DFT results

Task: estimate the rev-vdW-DF2 result for an ordered monolayer of the amine C12H27N (R-NH2 → RNH2*, R = dodecyl) on clean (0001) facet of α-phase Al2O3 (remark: this kind of calculation missed its lab check).
Answer: grafting density giving the lowest per-molecule energy (of 2.56, 3.41 and 5.11) 2.56 molecules/nm²

Q: What does r2SCAN+rVV10 on rev-vdW-DF2 geometries give for an ordered monolayer of the sulfonic acid C18H38O3S (R-SO3H → RSO3* + H*, R = octadecyl, H* on a surface anion) on clean (-111) surface of monoclinic HfO2 (remark: this kind of calculation missed its lab check)?
A: The surface density that minimises the energy per molecule, of the two values 2.29 and 4.58 is 2.29 molecules/nm².

Task: estimate the rev-vdW-DF2 result for an ordered monolayer of the amine C18H39N (R-NH2 → RNH2*, R = octadecyl) on adsorbate-free Cu(100) surface (remark: this kind of calculation missed its lab check; at one density or more, not every molecule is bonded to the surface).
Answer: grafting density giving the lowest per-molecule energy (of 3.94, 4.51 and 5.26) 3.94 molecules/nm²